Calculations on the reaction SiHSi* → SiH* + Si* on Rh(100) with r2SCAN+rVV10//rev-vdW-DF2 (remark: not checked against measurements; an adsorbate has partly split) yield a reaction energy (each species adsorbed separately) of -0.14 eV. With r2SCAN+rVV10, we obtain for the reaction SnH3* + H* → SnH2* + H2(g) (elimination from an adsorbed fragment; the group's H leaves with the other site's H) at two bonded surface atoms (Ge-SnH3 and Ge-H) on otherwise H-covered Si(110) (1.25 nm² cell) (remark: not checked against measurements) a reaction energy (to the separated products, at the best site found) of 1.18 eV.